Computed values

* bare anatase TiO2(101), surface Ti atom (bonded to 5 O, and to Br of the adsorbate; 0.8 Å below the adsorbate-free surface's top heavy atom) beside intact adsorbed HBr, coverage 0.86 per nm²: r2SCAN+rVV10 (remark: at best metastable, as a reacted form is lower) smallest bonded Ti–O distance 1.80 angstrom, distance from Ti to its farthest bonded O neighbor 2.03 angstrom, r(Ti_surf–Br_ads) 3.02 angstrom